Calculated properties

Task: estimate the DFT-r2SCAN result for In4Ba (1 0 0) (space group #139) (9.9 Å thick film).
Answer: mean density of states in a window of roughly ±0.2 eV centred on E_F 0.481 states/eV per atom